HSE06 hybrid DFT predicts that a nearest-neighbor In_Ga–Vac_Ga pair in hexagonal gallium nitride (charge -1, spin 1, about Cs symmetry) has a total spin population on the Ga atoms of -0.03 electrons, a total spin population on the In atoms of 0.00 electrons and a total spin population on the N atoms of 2.03 electrons.